ωB97X-D3(BJ) predicts that the gas-phase silylation reaction ZnCl₂ + Si₂Cl₆ → Zn(SiCl₃)Cl + SiCl₄ has a d(Zn-Cl) for the reacting bond of reactant 1 of 2.08 Å, a MBO of the reacting Zn–Cl bond in reactant 1 of 1.10, a first reactant's Hirshfeld charge on zinc of 0.56 e, a Si–Si distance of the second reactant's reacting bond of 2.31 Å, a bond order (Mayer) of the second reactant's Si-Si bond involved in the reaction of 0.90 and a Hirshfeld charge of the reacting Si atom in the second reactant of 0.24 e.